Simulation summary

cubic CdCl<sub>6</sub>Cs<sub>2</sub>Sr (Fm-3m) by GGA-PBEsol -> G<sub>Hill</sub> 11.68 GPa, polycrystalline Young's modulus (Hill) 30.86 GPa, elastic constant C<sub>11</sub> 56.80 GPa, elastic constant C<sub>12</sub> 14.64 GPa, elastic constant C<sub>44</sub> 7.70 GPa
tetragonal S<sub>2</sub>Si (I-42d) by PBEsol+D3(BJ) -> calculated band gap E<sub>g</sub> 3.05 eV
hexagonal AgBaP (P6<sub>3</sub>/mmc) by PET-OMAD-S (machine-learned potential) (remark: without LO-TO splitting) -> highest-frequency Γ mode without LO–TO splitting 223 1/cm
HfSSe (P3m1), -1% biaxial strain in the (0001) plane by DFT-LDA -> calculated band gap E<sub>g</sub> 0.27 eV
cubic CaInLiZr (F-43m) by r²SCAN (remark: without LO-TO splitting) -> highest-frequency Γ mode without LO–TO splitting 300 1/cm
HfPtAl (P63/mmc), on the lattice of TiPtAl by HSE (remark: without LO-TO splitting) -> highest-frequency Γ mode without LO–TO splitting 368 1/cm
trigonal AlCo<sub>2</sub>Ga<sub>2</sub> (P-3m1) by HSE -> calculated band gap E<sub>g</sub> 0.00 eV
trigonal C<sub>3</sub>Si<sub>2</sub>Ti (P3m1), -2% uniaxial deformation along [0001] by GW (G₀W₀@r²SCAN) -> calculated band gap E<sub>g</sub> 1.86 eV
hexagonal OsPTi (P-62m) by HSE (remark: doubtful: it includes the strain energy of another functional's geometry) -> enthalpy of formation -0.99 eV/atom
monoclinic AlGaS<sub>3</sub> (Cc) by GGA-PBEsol -> static dielectric constant ε<sub>0</sub> 9.9
monoclinic Ag<sub>2</sub>In<sub>2</sub>S<sub>3</sub>Se (C2), under biaxial strain of +1.5% in the (001) plane, other dimensions fixed by GGA-PBEsol (remark: doubtful: the gap is so narrow that the bands may be crossed or inverted) -> calculated band gap E<sub>g</sub> 0.13 eV
tetragonal Al<sub>3</sub>Rh<sub>2</sub> (I4/mmm) by DFT-LDA -> average DOS within approximately ±0.2 eV of the Fermi level 0.551 states/eV per atom